Calculated properties

HSE06 on r²SCAN geometries predicts that an O atom (bonded to 1 In and 3 Zn; 2.90 Å from the defect) at interstitial H (charge -1; as H on metal; nearest metals Zn at 1.7 Å, In at 1.9 Å, Zn at 2.6 Å, Ga at 2.8 Å and Ga at 3.0 Å) in amorphous InGaZnO4 (cooled at 270 K/ps) (remark: such values missed their lab check; a learned potential made the glass; usually not the lowest form at this charge) has a ¹⁷O QCC (C_Q) of -2.37 MHz.